Calculated properties

Ga₃Al₂As₂Sb₃ (R3m, rhombohedral) by r2SCAN+D3(BJ) => directional harmonic mean hole mass ⟨1/mh*⟩⁻¹ 0.147 mₑ
In₆AlP₇ (indium aluminum phosphide) (R3m, rhombohedral) by r²SCAN => directional harmonic mean hole mass ⟨1/mh*⟩⁻¹ 0.215 mₑ